Computed values

Mg₂Si₂As₃P (C2) by r2SCAN+rVV10 -> ρ 3.32 g/cm³, energy relative to competing phases 2 meV per atom, E_coh per atom 3.68 eV atom⁻¹
Zr4In2N (I41/amd) by GGA-PBEsol -> ρ 7.61 g/cm³, energy relative to competing phases 34 meV per atom, N(E_F) 0.45 per eV per atom
Zn₃MgSe₄ (P4̄3m) by r²SCAN -> ρ 4.71 g/cm³, energy relative to competing phases 14 meV per atom, E_coh per atom 3.02 eV atom⁻¹
La3TiO (Pm-3m) by GGA-PBEsol -> ρ 6.51 g/cm³, energy relative to competing phases 180 meV per atom, N(E_F) 0.98 per eV per atom
α-Cu₂BaS₂ by r²SCAN -> ρ 5.67 g/cm³, energy relative to competing phases 9 meV per atom, E_coh per atom 4.27 eV atom⁻¹
layered monoclinic germanium disulfide by r2SCAN+rVV10 -> ρ 2.93 g/cm³, energy relative to competing phases 8 meV per atom, E_coh per atom 3.80 eV atom⁻¹; vs measured: density = 2.89 g/cm³ (high-temperature form, single crystal, measured density); GeS2 (phase not stated): cohesive energy = 3.63 eV per atom (heats of formation)
Sn₂CuZr (P4/nmm) by r²SCAN -> ρ 8.11 g/cm³, energy relative to competing phases -4 meV per atom, E_coh per atom 4.36 eV atom⁻¹, N(E_F) 0.48 per eV per atom
Pb₂ZrTiO₆ (PZT 50/50) (P4mm) by r2SCAN+rVV10 -> ρ 7.95 g/cm³, energy relative to competing phases 18 meV per atom, E_coh per atom 6.10 eV atom⁻¹
SrCdCl4 (I41/a) by r²SCAN -> ρ 3.47 g/cm³, energy relative to competing phases 15 meV per atom, E_coh per atom 3.42 eV atom⁻¹
NpY₂S₃ (I4/mmm) by r²SCAN -> ρ 6.57 g/cm³, energy relative to competing phases 1 meV per atom, E_coh per atom 5.78 eV atom⁻¹, N(E_F) 0.54 per eV per atom
Ca₂Ge₃O₈ (C2/m) by r²SCAN -> ρ 4.67 g/cm³, energy relative to competing phases 15 meV per atom, E_coh per atom 5.30 eV atom⁻¹
IrLu₂Ge₂ (C2/m) by r²SCAN -> ρ 11.69 g/cm³, energy relative to competing phases -6 meV per atom, E_coh per atom 5.68 eV atom⁻¹, N(E_F) 0.36 per eV per atom
RhNiTeO₆ (P4₂nm) by r2SCAN+U -> ρ 6.65 g/cm³, energy relative to competing phases 20 meV per atom
La3In5O12 (Ia-3d) by r²SCAN -> ρ 6.58 g/cm³, energy relative to competing phases 46 meV per atom, E_coh per atom 5.41 eV atom⁻¹
AlPt₂Pa (Fm3̄m) by r²SCAN -> ρ 14.22 g/cm³, energy relative to competing phases 231 meV per atom, E_coh per atom 6.22 eV atom⁻¹, N(E_F) 0.94 per eV per atom
Sc5GeTe4 (R-3m) by r2SCAN+rVV10 -> ρ 5.51 g/cm³, energy relative to competing phases 54 meV per atom, E_coh per atom 4.77 eV atom⁻¹, N(E_F) 0.57 per eV per atom